First-principles data

| Formula | Space group | Case | Method | Shortest Ir–Al bond length at peak stress among bonds present in the unstrained crystal [angstrom] | max. Ir-Al interatomic distance at max. stress (zero-strain neighbor list) [angstrom] | d_min(Al–Al) at peak stress (neighbor pairs of the unstrained lattice) [angstrom] | Largest separation of initially neighboring aluminum atoms at the highest stress reached [angstrom] |
|---|---|---|---|---|---|---|---|
| IrAl3 | P63/mmc, hexagonal | structure type Na3As, tensile axis ∥ [0001], other σij = 0 | r2SCAN meta-GGA | 2.43 | 3.02 | 2.82 | 2.90 |